r2SCAN+SOC predicts that Au2CuSbSe4 (I-42m) (at 1.5 GPa) has a density of electronic states g(E) within roughly 0.2 eV on either side of the Fermi level of 0.413 states/eV per atom.
HISS+SOC predicts that rhombohedral Y-Ir-Ni compound Y$_2$IrNi$_3$ (R-3m, #166) has a density of electronic states g(E) within roughly 0.2 eV on either side of the Fermi level of 0.571 states/eV per atom.
r2SCAN+SOC gives monoclinic Cl2 K3 N4 Na1 (Cm, #8) a density of electronic states g(E) within roughly 0.2 eV on either side of the Fermi level of 0.524 states/eV per atom.
BEEF-vdW predicts that PbTaF6 (R-3) has a density of electronic states g(E) within roughly 0.2 eV on either side of the Fermi level of 0.493 states/eV per atom.